strained cells' stresses (r²SCAN+rVV10) predicts that CdBe2Se3 (Fdd2) has a longitudinal modulus, as AMSET was given it of 116 GPa.
r2SCAN predicts that the (101) surface of MnAu2GeS4 (I-4) (remark: perhaps lowered by a distortion) has a surface energy of 0.2 J/m2.
r²SCAN+rVV10 predicts that cubic In3GaBi4 (P-43m) has a plasma frequency along a of 3.45 eV, a plasma frequency along b of 3.45 eV, a plasma frequency along c of 3.45 eV and a highest plasma frequency of any direction of 3.45 eV.
r²SCAN+rVV10 gives orthorhombic Ag2SnSe2S (Cmc2_1) a Debye mean of the sound speeds of 1.58 km/s, a highest sound speed in any direction of 3.79 km/s, a lowest sound speed in any direction of 1.22 km/s, an acoustic impedance of a polycrystal of 18.7 MRayl and a least lattice thermal conductivity at 300 K by Cahill's model of 0.38 W/(m K).
r²SCAN+U gives A-site-ordered perovskite NdCu3Fe4O12 an energy of formation of -1.6 eV/atom.
r²SCAN+rVV10 gives trigonal Ge2Sb2S5 (P-3m1) a net moment of 0.0 μB/atom.
Boltzmann equation in r²SCAN+U gives orthorhombic MgFeCrO4 (Imma) (remark: without scattering by spins) a ratio of the lattice thermal conductivity in r2SCAN+U at 300 K in the best direction to that in the worst of 1.11, a lattice thermal conductivity in r2SCAN+U at 300 K in the worst direction of 30.73 W/(m K) and a mean lattice thermal conductivity at 300 K by the Boltzmann equation in r2SCAN+U of 32.11 W/(m K).
r2SCAN gives tetragonal Y11Ge10 (I4/mmm) a volume of 23 Å³/atom.
HSE06 predicts that monoclinic LaAsP4 (P2_1/m) has a calculated band gap of 0.6 eV.
r2SCAN gives Cu2Ga2Te3S (C2) a lattice thermal conductivity along a at 300 K by the Boltzmann equation in r2SCAN of 7.46 W/(m K), a lattice thermal conductivity along b at 300 K by the Boltzmann equation in r2SCAN of 7.00 W/(m K), a lattice thermal conductivity along c at 300 K by the Boltzmann equation in r2SCAN of 6.96 W/(m K), a free path beyond which half of the heat is carried at 300 K by the Boltzmann equation in r2SCAN of 114.0 nm, a mean lattice thermal conductivity with one isotope of each element at 300 K by the Boltzmann equation in r2SCAN of 7.26 W/(m K) and a share of the heat-carrying phonons' scattering that is by four-phonon collisions at 300 K by the Boltzmann equation in r2SCAN of 12.3 %.
Boltzmann equation in PET-MAD, on a structure that the potential relaxed and DFT didn't gives tetragonal CdZn3S4 (I-42m) (temperature: 300) a mean lattice thermal conductivity at 300 K by the Boltzmann equation in a learned potential of 12.14 W/(m K), a lattice thermal conductivity in its best direction at 300 K by the Boltzmann equation in a learned potential of 12.72 W/(m K), a lattice thermal conductivity in its worst direction at 300 K by the Boltzmann equation in a learned potential of 10.97 W/(m K), a ratio of the best direction's lattice thermal conductivity to the worst's at 300 K by the Boltzmann equation in a learned potential of 1.16, a mean lattice thermal conductivity with one isotope of each element at 300 K by the Boltzmann equation in a learned potential of 12.83 W/(m K) and a mean width of the phonons, as a share of their frequency, at 300 K by the Boltzmann equation in a learned potential of 1.49 %.
PBEsol gives the (001) face of orthorhombic Li6Au (Cmcm) a work function of 2.8 eV.